Calculations on tetragonal NaMoIn2F6 in P4/mmm with r²SCAN yield a largest single-site spin moment (m_max) of 2.552 Bohr magnetons. With LDA, we obtain for monoclinic Na2NiPbO4 in P2/m a largest single-site spin moment (m_max) of 1.500 Bohr magnetons. Calculations on Mn-site Co (Co_Mn) in L12 MnPt3 (sublattice concentration 1/8) with HSE12s yield a largest single-site spin moment (m_max) of 4.438 Bohr magnetons. With Hartree-Fock, we obtain for monoclinic TaNbVO6 in Cm a largest single-site spin moment (m_max) of 2.780 Bohr magnetons. With HSE06, we obtain for tetragonal plutonium oxybromide(100) in P4/nmm (4.0 Å thick film) a largest single-site spin moment (m_max) of 4.235 Bohr magnetons. With r²SCAN, we obtain for rhombohedral SrRhF6(11-20) in R-3m (7.2 Å thick film) a largest single-site spin moment (m_max) of 0.630 Bohr magnetons. With r²SCAN, we obtain for trigonal CoPbO6At(11-20) in P312 (7.8 Å thick film) a largest single-site spin moment (m_max) of 1.085 Bohr magnetons. With r²SCAN, we obtain for cubic Rb2AgCrCl6 in Fm-3m a largest single-site spin moment (m_max) of 2.850 Bohr magnetons. With BEEF-vdW, we obtain for Nb-site Mo (Mo_Nb) in rhombohedral LiSc2NbO6 in R3 (sublattice concentration 1/4) (remark: doubtful: differences from other cells or methods may come from unequal k-meshes, smearings or other settings) a largest single-site spin moment (m_max) of 0.687 Bohr magnetons. Calculations on the (10-11) surface of CoAs2O6 in P-31m (6.1 Å film) with HSE06 (remark: not the ground state) yield a largest single-site spin moment (m_max) of 2.698 Bohr magnetons. Calculations on monoclinic Sc2MnNiO6(010) in P21/c (5.3 Å thick film) with r2SCAN+rVV10 (remark: not the ground state) yield a largest single-site spin moment (m_max) of 2.506 Bohr magnetons. Calculations on monoclinic OsClBr3 in Cc with rVV10 yield a largest single-site spin moment (m_max) of 1.161 Bohr magnetons. With HSE12s, we obtain for trigonal LaNiO6I in P312 a largest single-site spin moment (m_max) of 1.798 Bohr magnetons. With HSE03, we obtain for a neutral Al vacancy in KNaAl2Si2 in P4mm (48-atom cell) a largest single-site spin moment (m_max) of 0.049 Bohr magnetons. With PBEsol, we obtain for monoclinic Na2TlFeO4 in P2/m a largest single-site spin moment (m_max) of 3.753 Bohr magnetons. Calculations on tetragonal KCeSe4(100) in P4/nbm (12.5 Å thick film) with HSE06 yield a largest single-site spin moment (m_max) of 0.966 Bohr magnetons. With LDA+U, we obtain for the (100) surface of InMnF3 in C2/m (21.6 Å film) (remark: not the ground state) a largest single-site spin moment (m_max) of 4.689 Bohr magnetons. Calculations on orthorhombic barium vanadium sulfide(110) in C2221 (22.9 Å thick film) with r2SCAN+D3(BJ) yield a largest single-site spin moment (m_max) of 1.040 Bohr magnetons. With HSE06, we obtain for Ge-site Na (Na_Ge) (site 1 of 3) in triclinic CaGe2O5 (sublattice concentration 1/8) (remark: doubtful: two programs disagree under PBEsol) a largest single-site spin moment (m_max) of 0.793 Bohr magnetons. Calculations on Gd2Ge2O7 in C2/m with SCAN+rVV10 yield a largest single-site spin moment (m_max) of 6.833 Bohr magnetons. With r²SCAN, we obtain for tetragonal Ca4FeO5 in I4/m a largest single-site spin moment (m_max) of 3.617 Bohr magnetons. Calculations on a neutral Rb vacancy (V_Rb) (site 2 of 2) in rhombohedral Rb3LaCl6 in R-3 (30-atom simulation cell) with r²SCAN yield a largest single-site spin moment (m_max) of 0.109 Bohr magnetons. Calculations on VMoS2Te2 in Cm with HSE06+D3(BJ) yield a largest single-site spin moment (m_max) of 1.297 Bohr magnetons. Calculations on tetragonal UPd2Ge2(100) in I4/mmm (6.1 Å thick film) with LDA (remark: not the ground state; doubtful: the result may have an error that comes from the set-up or the analysis) yield a largest single-site spin moment (m_max) of 2.428 Bohr magnetons.